DFT results

| compound | symmetry | theory | result |
|---|---|---|---|
| anti-Ruddlesden-Popper Sr4Sb2O | I4/mmm | r²SCAN+rVV10 | m*_DOS,e 0.31 mₑ; hole DOS mass 1.03 mₑ; minimum energy separation to the next conduction band for states near the CBM 0.46 eV; minimum directional electron effective mass 0.19 mₑ; electron effective mass in the heaviest direction 0.89 mₑ; energy separation between the CBM and the opposite-spin conduction band edge 0.00 eV |
| BaSrNBr | R-3m | a calculation of effective masses (r²SCAN on HSE06's structure, without spin-orbit coupling) | m*_DOS,e 1.40 mₑ; hole DOS mass 10.57 mₑ; ⟨m_h*⟩ 6.47 mₑ; minimum energy separation to the next conduction band for states near the CBM 0.30 eV; minimum directional electron effective mass 0.56 mₑ; electron effective mass in the heaviest direction 0.68 mₑ |
| wurtzite LiBr | - | a calculation of effective masses (r²SCAN on HSE06's structure, without spin-orbit coupling) | m*_DOS,e 0.42 mₑ; hole DOS mass 2.52 mₑ; ⟨m_h*⟩ 2.01 mₑ; minimum energy separation to the next conduction band for states near the CBM 1.90 eV; minimum directional electron effective mass 0.42 mₑ; electron effective mass in the heaviest direction 0.42 mₑ |
| Lu2O2Se | P-3m1 | DFT (r2SCAN) | m*_DOS,e 0.49 mₑ; hole DOS mass 2.03 mₑ; minimum energy separation to the next conduction band for states near the CBM 1.82 eV; minimum directional electron effective mass 0.46 mₑ; electron effective mass in the heaviest direction 0.47 mₑ; energy separation between the CBM and the opposite-spin conduction band edge 0.00 eV |
| Ag2AlBS4 | I-4 | r²SCAN, without spin-orbit coupling, at 300 K | m*_DOS,e 0.26 mₑ; hole DOS mass 2.76 mₑ |
| Mg(OH)F | Pnma | DFT (r2SCAN) | m*_DOS,e 0.49 mₑ; hole DOS mass 5.66 mₑ; minimum energy separation to the next conduction band for states near the CBM 1.52 eV; minimum directional electron effective mass 0.49 mₑ; electron effective mass in the heaviest direction 0.50 mₑ; energy separation between the CBM and the opposite-spin conduction band edge 0.00 eV |
| Cd5Te4Se | I-4 | r²SCAN+rVV10, without spin-orbit coupling, at 300 K | m*_DOS,e 0.09 mₑ; hole DOS mass 1.57 mₑ |
| YMoN3 | C2/c | r²SCAN+rVV10 | m*_DOS,e 3.66 mₑ; hole DOS mass 1.21 mₑ; minimum energy separation to the next conduction band for states near the CBM 0.00 eV; minimum directional electron effective mass 1.05 mₑ; electron effective mass in the heaviest direction 4.51 mₑ; energy separation between the CBM and the opposite-spin conduction band edge 0.00 eV |
| CdZn3S4 | P-43m | a calculation of effective masses (r²SCAN on HSE06's structure, without spin-orbit coupling) | m*_DOS,e 0.19 mₑ; hole DOS mass 2.53 mₑ; ⟨m_h*⟩ 0.88 mₑ; minimum energy separation to the next conduction band for states near the CBM 1.51 eV; minimum directional electron effective mass 0.19 mₑ; electron effective mass in the heaviest direction 0.19 mₑ |
| Sc2(CN2)3 | R-3c | DFT (r2SCAN) | m*_DOS,e 8.66 mₑ; hole DOS mass 13.73 mₑ; minimum energy separation to the next conduction band for states near the CBM 0.00 eV; minimum directional electron effective mass 0.99 mₑ; electron effective mass in the heaviest direction 4.94 mₑ; energy separation between the CBM and the opposite-spin conduction band edge 0.00 eV |
| Bi12OsO20 | I23 | DFT (r2SCAN) | m*_DOS,e 3.27 mₑ; hole DOS mass 7.61 mₑ; minimum energy separation to the next conduction band for states near the CBM 0.00 eV; minimum directional electron effective mass 1.14 mₑ; electron effective mass in the heaviest direction 1.14 mₑ; energy separation between the CBM and the opposite-spin conduction band edge 0.00 eV |
| Sc2GeTe4 | C2/m | DFT (r2SCAN) | m*_DOS,e 0.91 mₑ; hole DOS mass 0.90 mₑ; minimum energy separation to the next conduction band for states near the CBM 0.42 eV; minimum directional electron effective mass 0.26 mₑ; electron effective mass in the heaviest direction 0.57 mₑ; energy separation between the CBM and the opposite-spin conduction band edge 0.00 eV |
| SnGe2O6 | C2/c | r²SCAN+rVV10 | m*_DOS,e 0.34 mₑ; hole DOS mass 3.62 mₑ; minimum energy separation to the next conduction band for states near the CBM 3.10 eV; minimum directional electron effective mass 0.32 mₑ; electron effective mass in the heaviest direction 0.37 mₑ; energy separation between the CBM and the opposite-spin conduction band edge 0.00 eV |
| RbInBr4 | Pnna | a calculation of effective masses (r²SCAN on HSE06's structure, without spin-orbit coupling) | m*_DOS,e 0.56 mₑ; hole DOS mass 4.52 mₑ; ⟨m_h*⟩ 5.31 mₑ; minimum energy separation to the next conduction band for states near the CBM 0.33 eV; minimum directional electron effective mass 0.52 mₑ; electron effective mass in the heaviest direction 0.63 mₑ |
| MgCd7Te8 | F-43m | r²SCAN+rVV10 | m*_DOS,e 0.11 mₑ; hole DOS mass 1.83 mₑ; minimum energy separation to the next conduction band for states near the CBM 0.80 eV; minimum directional electron effective mass 0.11 mₑ; electron effective mass in the heaviest direction 0.11 mₑ; energy separation between the CBM and the opposite-spin conduction band edge 0.00 eV |
| Sr3MoO6 | P2_1/c | a calculation of effective masses (r²SCAN on HSE06's structure, without spin-orbit coupling) | m*_DOS,e 1.31 mₑ; hole DOS mass 12.17 mₑ; ⟨m_h*⟩ 5.30 mₑ; minimum energy separation to the next conduction band for states near the CBM 0.00 eV; minimum directional electron effective mass 0.91 mₑ; electron effective mass in the heaviest direction 2.00 mₑ |